- fluorinated monoclinic HfO2(-111), with 18.3 F per nm², surface Hf atom (bonded to 5 F and 3 O, and to N of the adsorbate; 1.6 Å below the adsorbate-free surface's top heavy atom) beside intact adsorbed N2H4, coverage 0.76 per nm²: r²SCAN ΔSCF on r²SCAN+rVV10 geometries (remark: its lab check passed, but had no case like this; the surface is metastable, as it has a lower form; its calibration, in a metal, may not carry over; a bond of the surface opens; less sure for a transition metal in a compound) Hf 4f7/2 BE (vs. E_vac of the adsorbate-free surface, one-point calibration to experiment) 24.82 eV